Calculated properties

r²SCAN run on AlB2-type TaB2 (P6/mmm), +3.6% uniaxial strain along [11-20], other dimensions held finished: lowest optical phonon at the zone centre (negative if imaginary) = 336.1 cm⁻¹
r²SCAN+D3(BJ) run on Zr2WMoS8 (#25) finished: formation energy = -1.21 eV/atom